Computed values

Crystal	Symmetry	Case	Functional	Result
ordered In$_{0.125}$Al$_{0.875}$N	Cm, No. 8	interstitial Mn, alloy with ordered site occupancies	r²SCAN	QTAIM charge of the Mn atom with the defect in the +4 charge state 1.52 e; QTAIM charge of the Mn atom with the defect in the +2 charge state 1.13 e; QTAIM charge of the Mn atom with the defect in the 0 charge state -0.06 e
(10$\bar{1}$4) MnCl$_2$	-	top Mn atom (originally bonded to 5 Cl) carrying 1 OiPr (the surface has 1 Cl fewer), surface area of 1.58 nm² per cell	r2SCAN+rVV10	q$_{Bader}$(Mn) 1.43 e; net Bader charge of all ligands -0.71 e; outward atomic displacement of Mn -0.10 angstrom; shortest Mn–surface bond length 2.40 angstrom; number of unbroken bonds between the Mn atom and the surface 3
zircon-type HfSiO$_4$	-	Mn at the Si position	r²SCAN	QTAIM charge of the Mn atom with the defect in the +2 charge state 2.05 e; QTAIM charge of the Mn atom with the defect in the +1 charge state 2.01 e; QTAIM charge of the Mn atom with the defect in the 0 charge state 1.90 e; QTAIM charge of the Mn atom with the defect in the -1 charge state 1.74 e; QTAIM charge of the Mn atom with the defect in the -2 charge state 1.46 e